Computed values

Q: What does r2SCAN+rVV10 give for the tin tantalum selenide Sn2TaSe6 [No. 12]?
A: The CIE L* is 65, the a* is 5, the CIE 1976 b* coordinate is 3 and the CIELAB chroma is 6.

Task: estimate the r2SCAN result for intermetallic La4NiGa [No. 15].
Answer: N(EF) 0.83 per eV per atom

Task: estimate the r2SCAN result for tetragonal La-1111.
Answer: number of electrons in occupied 5d states per La atom 1.4, DOS-weighted average of E − E_VBM over occupied La 5d states -4.19 eV, number of electrons in occupied 4f states per La atom 0.2, DOS-weighted average of E − E_VBM over occupied La 4f states -3.31 eV, number of electrons in occupied 3d states per Fe atom 6.7 and DOS-weighted average of E − E_VBM over occupied Fe 3d states -2.89 eV

Q: What does r2SCAN+U+rVV10 give for the potassium sodium vanadium bromide K3NaVBr6 [No. 166]?
A: The average volume per atom is 32.7 Å³ per atom.

Q: What does r2SCAN give for Co4AlSe8 [F-43m]?
A: The minimum Co–Se interatomic distance is 2.34 angstrom and the minimum Al–Se interatomic distance is 2.40 angstrom.

Q: What does r2SCAN give for intermetallic Y3AuAl2 [No. 123]?
A: The unscreened intraband plasma energy is 3.54 eV, the lowest of the three principal unscreened plasma energies is 3.47 eV, the ħω of the lowest plasmon is 12.88 eV, the quasi-static Q_LSPR (−ε1/ε2) at 633 nm is 0.00, the fraction of incident sunlight absorbed by an opaque specimen is 42 % and the daylight transmission at 10 nm thickness is 20 %.

Task: estimate the r2SCAN+rVV10 result for ordered Ba2NI0.5Br0.5 [No. 166].
Answer: me* 0.57 m0

Task: estimate the HSE06 result for C8H18N2NiO6 [P21].
Answer: calculated smallest direct band-gap energy Eg,dir 6.10 eV

Q: What does r2SCAN give for SrPdAu11 [C2/m]?
A: The unscreened intraband plasma energy is 5.12 eV, the lowest of the three principal unscreened plasma energies is 4.08 eV, the quasi-static Q_LSPR (−ε1/ε2) at 633 nm is 0.63, the fraction of incident sunlight absorbed by an opaque specimen is 34 %, the daylight transmission at 10 nm thickness is 35 % and the width of the photon-energy range with hyperbolic dispersion is 0.00 eV.

Q: What does r2SCAN give for intermetallic SrNi2Ir [No. 59]?
A: The Sr 4d projected DOS at the Fermi level (states/eV per Sr atom) is 0.11, the Ni 3d projected DOS at the Fermi level (states/eV per Ni atom) is 0.64 and the Ir 5d projected DOS at the Fermi level (states/eV per Ir atom) is 0.82.

Q: What does r2SCAN give for intermetallic Ba2Pd2Cu15 [No. 166]?
A: The magnitude of the Pd quadrupole coupling constant is 77.0 MHz and the max. NQR freq. (Pd) is 23.1 MHz.

Q: What does r2SCAN give for Ba5In2Al2IrO13Cl [No. 194]?
A: The energy offset ΔE to the next same-spin valence band is 0.00 eV.

Task: estimate the r2SCAN+rVV10 result for PbRuCl6 [C2/m].
Answer: number of electrons in occupied 6s states per Pb atom 2.0, DOS-weighted average of E − E_VBM over occupied Pb 6s states -7.04 eV, number of electrons in occupied 6p states per Pb atom 1.2, number of electrons in occupied 4d states per Ru atom 6.3, DOS-weighted average of E − E_VBM over occupied Ru 4d states -3.26 eV and number of electrons in occupied 3p states per Cl atom 5.3

Task: estimate the r2SCAN result for KThO(AsO4) [No. 15].
Answer: average volume of potassium atoms by Bader partitioning 20.4 Å3, average volume of thorium atoms by Bader partitioning 18.8 Å3, average volume of arsenic atoms by Bader partitioning 8.1 Å3 and average volume of oxygen atoms by Bader partitioning 18.4 Å3

Task: estimate the r2SCAN result for Na3SbO3 [I-43m].
Answer: me* 6.20 m0

Q: What does r2SCAN give for HfPdSi [Pnma]?
A: The optical reflectivity R at 450 nm is 48 %, the optical reflectivity R at 550 nm is 53 %, the optical reflectivity R at 633 nm is 57 % and the optical reflectivity R at 650 nm is 56 %.

Task: estimate the r2SCAN result for ordered Hf0.5Ti0.5NiCuGa [No. 115].
Answer: average interband contribution to Im(ε) in the 800–2500 nm range 31

Q: What does r2SCAN+rVV10 shifted to the HSE06 gap give for RbLiNpCl5 [C2/c]?
A: The direct absorption onset at α = 1 μm⁻¹ is 4.65 eV, the calculated absorption onset energy minus bandgap is 0.79 eV, the direct absorption onset at α = 10 μm⁻¹ is 5.22 eV, the optical absorption coefficient for vertical transitions at a wavelength of 589 nm is 0.00 per μm and the ideal solar cell efficiency for a 0.5 μm thick absorber with direct absorption only is 0.0 %.

Task: estimate the r2SCAN result for intermetallic YRh2Pt3 [No. 65].
Answer: free-carrier plasma frequency 5.07 eV, Fermi-surface rms average of vF 5.06 ×10⁵ m/s, resistivity–mean free path product (ρλ) 10.6 ×10⁻¹⁶ Ω m², min. plasma freq. 4.54 eV, maximum Drude plasma frequency 5.71 eV and product of resistivity and electron mean free path along the most favourable axis 8.35 ×10⁻¹⁶ Ω m²

Q: What does r2SCAN give for ordered Ta0.5Nb0.5Au [No. 35]?
A: The optical reflectivity R at 450 nm is 55 %, the optical reflectivity R at 550 nm is 58 %, the optical reflectivity R at 633 nm is 57 % and the optical reflectivity R at 650 nm is 58 %.

Task: estimate the r2SCAN+rVV10 result for MgP4O6Cl10 [P-1].
Answer: elastic stiffness C45 0.4 GPa, elastic stiffness C46 -0.4 GPa and elastic stiffness C56 0.8 GPa

Task: estimate the r2SCAN+rVV10 shifted to the HSE06 gap result for NbAsPCl13 [Cmc21].
Answer: RI at 589 nm (along a) 2.01, n (E ∥ b, λ = 589 nm) 2.02 and index of refraction along c at a wavelength of 589 nm 2.01

Q: What does r2SCAN give for K2MoAs2O9 [No. 14]?
A: The modulus of rigidity is 19.3 GPa, the tensile modulus is 49.5 GPa, the Poisson ratio (ν) is 0.28, the density is 3.49 g/cm^3, the bulk modulus −V(∂P/∂V) is 33.1 GPa and the universal anisotropy index A^U is 2.1.

Task: estimate the r2SCAN result for the rubidium potassium silver fluoride Rb2KAgF6 [No. 87].
Answer: ΔE_hull 0.0 meV per atom, atomization energy per atom 3.39 eV/atom and density 3.89 g/cm^3